Calculated properties

DD-r2SCAN gives Nᵢ-Al_Ga in wurtzite GaN (in its lowest form at each charge) (remark: not checked against measurements) an E(0/-1) - E_VBM of 2.67 eV, a pressure coefficient of ε(0/-1) − EV of 3 meV/GPa and a pressure coefficient of the energy separation from the (0/-1) level up to the CBM of 35 meV/GPa.

DD-r2SCAN gives Va_In-Si_Ga in InGaZnO₄ [P2/m] (with its cations ordered, on the In site with 6 O neighbours at a mean 2.19 Å, net spin 1 μB at charge +1 and 2 μB at charge 0, in a metastable form at charge +1 and 0) (remark: the same atoms are lower as another defect; may be a broken-symmetry spin state; one charge is never the lowest (negative U)) an E(+1/0) - E_VBM of 0.53 eV and an E_CBM - E(+1/0) of 3.55 eV.

G₀W₀@r2SCAN + r2SCAN+rVV10 relaxation energies gives a Pd_Al center in zincblende AlSb (remark: spin-orbit coupling matters here, and is left out; less sure for a partly filled d or f shell; a doubtful quasiparticle; not converged with the cell's size; not checked against measurements) an E(0/-1) - E_VBM of 0.84 eV.

HISS predicts that N on O's site next to interstitial H in bixbyite In2O3 [Ia-3] (net spin 1 μB at charge +1 and 0 μB at charge 0, in a metastable form at charge 0) (remark: one charge is never the lowest (negative U); this method missed its lab check) has an E(+1/0) - E_VBM of 2.15 eV and an E_CBM - E(+1/0) of 1.40 eV.